PBEsol predicts that CdZnGa4O8 (F-43m, #216) (under uniaxial strain of -1.2% in the [110] direction) (remark: doubtful) has a hole effective mass (harmonic mean over directions) of 1.905 mₑ.

PBEsol predicts that ZrTaC2 (P4/mmm) has a compression modulus of 289 GPa.